Computed values

formula; system; theory; shortest bond from adsorbate C to surface Mo [Å]
3-hexyne adsorbed on bare Mo(110); coverage 0.89 per nm², intact; rev-vdW-DF2; 2.15